an O vacancy in amorphous In-Sn oxide (In:Sn = 9:1) was studied in HSE06 (relaxed in HSE06) (remark: a learned potential made the glass; probably too shallow; leaves out levels buried in the valence band; some of its traps are shallow in r2SCAN, and may ionise in a larger cell), where its standard deviation over sites of the filled Kohn-Sham defect level (charge 0) equals 0.27 eV. Within DD-PBE0, oxygen vacancy in 1:1:1 amorphous In-Ga-Mg oxide (In:Ga:Mg cation ratio) (remark: a learned potential made the glass; leaves out levels buried in the valence band) is found to have a standard deviation over sites of the filled Kohn-Sham defect level (charge 0) of 0.46 eV.